Computed values

Within PBEsol, sodium hopping between interstitial positions in C in Fd$\bar{3}$m, no. 227 (path: the lowest for long-range travel, charge +1) (remark: the same calculation in r2SCAN missed its lab check) is found to have a migration volume (positive if pressure raises the barrier) of 1.0 Å³, a rate of change of the diffusion barrier with equibiaxial tensile strain in the (001) plane of -48 meV/%, a min. dE_m/dε over orientations (uniaxial stress ∥ [110], tensile ε > 0) of -175 meV/% and a maximum strain derivative of the migration barrier over orientations, uniaxial stress along [110] (tensile strain positive) of 128 meV/%. Ti migration by the vacancy mechanism in hcp Ru in P63/mmc (path: the lowest for long-range travel, on Ru's site, paired with a vacancy of Ru) was studied in PBEsol (remark: a rival form or path lies close; this method missed its lab check), where its migration volume (positive if pressure raises the barrier) equals 1.8 Å³, its rate of change of the diffusion barrier with equibiaxial tensile strain in the (001) plane equals -81 meV/%, its min. dE_m/dε over orientations (uniaxial stress ∥ [100], tensile ε > 0) equals -68 meV/% and its maximum strain derivative of the migration barrier over orientations, uniaxial stress along [100] (tensile strain positive) equals 27 meV/%. Within PBEsol, Ga migration by the vacancy mechanism in diamond cubic Si in Fd-3m (path: the lowest for long-range travel, on Si's site, paired with a vacancy of Si, charge 0) (remark: the same calculation in r2SCAN missed its lab check) is found to have a migration volume (positive if pressure raises the barrier) of -8.6 Å³, a rate of change of the diffusion barrier with equibiaxial tensile strain in the (001) plane, lowest value over orientations of 32 meV/%, a strain derivative of the migration barrier for biaxial strain in the (001) plane (tensile positive), maximum over orientations of 111 meV/%, a min. dE_m/dε over orientations (uniaxial stress ∥ [110], tensile ε > 0) of -36 meV/% and a maximum strain derivative of the migration barrier over orientations, uniaxial stress along [110] (tensile strain positive) of 66 meV/%. F migration by the vacancy mechanism in monoclinic HfO2 in P21/c (path: the lowest for long-range travel within one plane, on O's site, paired with a vacancy of O, charge +1) was studied in r2SCAN (remark: a rival form or path lies close; not checked against measurements), where its migration volume (positive if pressure raises the barrier) equals -0.6 Å³, its rate of change of the diffusion barrier with equibiaxial tensile strain in the (001) plane equals 13 meV/% and its change in migration barrier per unit tensile strain, uniaxial stress along [100] equals -16 meV/%. $\mathrm{Vac_{Al}}$ migration in Al in Fm$\bar{3}$m, no. 225 (path: a nearest-neighbour hop) was studied in PBEsol (remark: this method missed its lab check), where its migration volume (positive if pressure raises the barrier) equals 3.3 Å³, its rate of change of the diffusion barrier with equibiaxial tensile strain in the (111) plane, lowest value over orientations equals -22 meV/%, its strain derivative of the migration barrier for biaxial strain in the (111) plane (tensile positive), maximum over orientations equals -15 meV/%, its min. dE_m/dε over orientations (uniaxial stress ∥ [100], tensile ε > 0) equals -44 meV/% and its maximum strain derivative of the migration barrier over orientations, uniaxial stress along [100] (tensile strain positive) equals 15 meV/%. Ruthenium hopping between interstitial positions in 3C-SiC (path: the lowest for long-range travel, charge +2) was studied in r2SCAN (remark: a rival form or path lies close; not checked against measurements), where its migration volume (positive if pressure raises the barrier) equals 2.9 Å³, its rate of change of the diffusion barrier with equibiaxial tensile strain in the (001) plane, lowest value over orientations equals -112 meV/%, its strain derivative of the migration barrier for biaxial strain in the (001) plane (tensile positive), maximum over orientations equals -27 meV/%, its min. dE_m/dε over orientations (uniaxial stress ∥ [110], tensile ε > 0) equals -79 meV/% and its maximum strain derivative of the migration barrier over orientations, uniaxial stress along [110] (tensile strain positive) equals 32 meV/%. Nickel hopping between interstitial positions in beta-Ga$_2$O$_3$ in C2/m, no. 12 (path: the lowest for long-range travel along one line, charge +2) was studied in r2SCAN (remark: a rival form or path lies close; not checked against measurements), where its migration volume (positive if pressure raises the barrier) equals -4.0 Å³. Within r2SCAN, diffusion of the $\mathrm{C_{O}}$-$\mathrm{Vac_{O}}$ complex in hexagonal La$_2$O$_3$ (path: the lowest for long-range travel within one plane, charge 0) (remark: a rival form or path lies close; not checked against measurements) is found to have a migration volume (positive if pressure raises the barrier) of -3.9 Å³, a rate of change of the diffusion barrier with equibiaxial tensile strain in the (001) plane of 17 meV/%, a min. dE_m/dε over orientations (uniaxial stress ∥ [100], tensile ε > 0) of -6 meV/% and a maximum strain derivative of the migration barrier over orientations, uniaxial stress along [100] (tensile strain positive) of 22 meV/%. Fluorine hopping between interstitial positions in bixbyite Y$_2$O$_3$ (path: the lowest for long-range travel, charge -1) was studied in HSE06 (remark: a rival form or path lies close; not checked against measurements), where its migration volume (positive if pressure raises the barrier) equals 2.7 Å³, its rate of change of the diffusion barrier with equibiaxial tensile strain in the (001) plane, lowest value over orientations equals -66 meV/%, its strain derivative of the migration barrier for biaxial strain in the (001) plane (tensile positive), maximum over orientations equals 28 meV/%, its min. dE_m/dε over orientations (uniaxial stress ∥ [110], tensile ε > 0) equals -66 meV/% and its maximum strain derivative of the migration barrier over orientations, uniaxial stress along [110] (tensile strain positive) equals 27 meV/%. Bromine hopping between interstitial positions in zinc blende SiGe (an ordered alloy, path: the lowest for long-range travel, charge -1) was studied in HSE06 (remark: a rival form or path lies close; not checked against measurements), where its migration volume (positive if pressure raises the barrier) equals 1.2 Å³, its rate of change of the diffusion barrier with equibiaxial tensile strain in the (001) plane, lowest value over orientations equals -39 meV/%, its strain derivative of the migration barrier for biaxial strain in the (001) plane (tensile positive), maximum over orientations equals 54 meV/%, its min. dE_m/dε over orientations (uniaxial stress ∥ [110], tensile ε > 0) equals -52 meV/% and its maximum strain derivative of the migration barrier over orientations, uniaxial stress along [110] (tensile strain positive) equals 85 meV/%. Within PBEsol, gallium hopping between interstitial positions in diamond-cubic Ge (path: the lowest for long-range travel, charge +1) (remark: the same calculation in r2SCAN missed its lab check) is found to have a migration volume (positive if pressure raises the barrier) of 4.8 Å³, a rate of change of the diffusion barrier with equibiaxial tensile strain in the (001) plane of -23 meV/%, a min. dE_m/dε over orientations (uniaxial stress ∥ [110], tensile ε > 0) of -47 meV/% and a maximum strain derivative of the migration barrier over orientations, uniaxial stress along [110] (tensile strain positive) of 24 meV/%. Carbon hopping between interstitial positions in bcc W (path: the lowest for long-range travel) was studied in r2SCAN (remark: the same calculation in PBEsol missed its lab check), where its migration volume (positive if pressure raises the barrier) equals 1.3 Å³, its rate of change of the diffusion barrier with equibiaxial tensile strain in the (110) plane, lowest value over orientations equals -78 meV/%, its strain derivative of the migration barrier for biaxial strain in the (110) plane (tensile positive), maximum over orientations equals 65 meV/%, its min. dE_m/dε over orientations (uniaxial stress ∥ [100], tensile ε > 0) equals -79 meV/% and its maximum strain derivative of the migration barrier over orientations, uniaxial stress along [100] (tensile strain positive) equals 121 meV/%. Within r2SCAN, vacancy-mediated vanadium diffusion on the gold sublattice in face-centered cubic Au (path: the lowest for long-range travel) (remark: a doubtful electronic state; the same calculation in PBEsol missed its lab check) is found to have a migration volume (positive if pressure raises the barrier) of 3.8 Å³, a rate of change of the diffusion barrier with equibiaxial tensile strain in the (111) plane, lowest value over orientations of -23 meV/%, a strain derivative of the migration barrier for biaxial strain in the (111) plane (tensile positive), maximum over orientations of -17 meV/%, a min. dE_m/dε over orientations (uniaxial stress ∥ [100], tensile ε > 0) of -59 meV/% and a maximum strain derivative of the migration barrier over orientations, uniaxial stress along [100] (tensile strain positive) of 26 meV/%. Within r2SCAN, lithium hopping between interstitial positions in wurtzite ZnO in P6$_3$mc, no. 186 (path: the lowest for long-range travel along one line, charge +1) (remark: a rival form or path lies close; not checked against measurements) is found to have a migration volume (positive if pressure raises the barrier) of 1.1 Å³, a rate of change of the diffusion barrier with equibiaxial tensile strain in the (001) plane of -50 meV/% and a change in migration barrier per unit tensile strain, uniaxial stress along [100] of -13 meV/%. Within r2SCAN, diffusion of the $\mathrm{Ta_{Ir}}$-$\mathrm{Vac_{Ir}}$ complex in face-centered cubic Ir (path: the lowest for long-range travel) (remark: a rival form or path lies close; the same calculation in PBEsol missed its lab check) is found to have a migration volume (positive if pressure raises the barrier) of 3.4 Å³, a rate of change of the diffusion barrier with equibiaxial tensile strain in the (111) plane, lowest value over orientations of -174 meV/%, a strain derivative of the migration barrier for biaxial strain in the (111) plane (tensile positive), maximum over orientations of -68 meV/%, a min. dE_m/dε over orientations (uniaxial stress ∥ [100], tensile ε > 0) of -203 meV/% and a maximum strain derivative of the migration barrier over orientations, uniaxial stress along [100] (tensile strain positive) of 75 meV/%. Within HSE06, magnesium hopping between interstitial positions in wurtzite AlN (path: the lowest for long-range travel within one plane, charge +2) (remark: a rival form or path lies close; not checked against measurements) is found to have a migration volume (positive if pressure raises the barrier) of 1.3 Å³, a rate of change of the diffusion barrier with equibiaxial tensile strain in the (001) plane of -36 meV/%, a min. dE_m/dε over orientations (uniaxial stress ∥ [100], tensile ε > 0) of -48 meV/% and a maximum strain derivative of the migration barrier over orientations, uniaxial stress along [100] (tensile strain positive) of 18 meV/%.